compound, space group, system, method, remark, calculated energy band gap [eV]
Sr₂SeF₂, P-3m1, -, HSE, -, 3.85
KCuZnTiSe₃S, Ama2, -, r²SCAN, -, 1.77
ReIrAl3, P3m1, -, r²SCAN, -, 0.00
La₈Ga₁₆O₃₅Se, Cm, -, r2SCANh, -, 3.43
Al₈OsW₁₁O₄₈, P2, -, HSE, -, 2.51
ReMnB₄, Pmma, -, r²SCAN, -, 0.00
MnRh₃Ga₄, I4/mmm, -, r²SCAN, -, 0.00
ordered CuBSe₀.₅S₁.₅, C2, -, HSE, -, 2.54
CuVO₃, P-1, -, r2SCAN+U, -, 0.57
AlTe, P63/mmc, -, an optimally tuned hybrid with spin-orbit coupling, -, 1.77
Pm29CdN29S, C2/m, -, HSE, 4f levels left out, 0.84
Cs₃AsO₃, P2₁3, -, HSE, -, 4.38
Sc7In3S12, Cm, -, r2SCAN+rVV10, -, 1.14
YRhO₃, Pnma, start: r²SCAN, GW (G0W0 from r2SCAN), -, 2.12
LaIr₄Sn₃Sb₉, R3, -, HSE, -, 0.47
Tl₃PaF₈, I4/mcm, -, PBE0, -, 5.25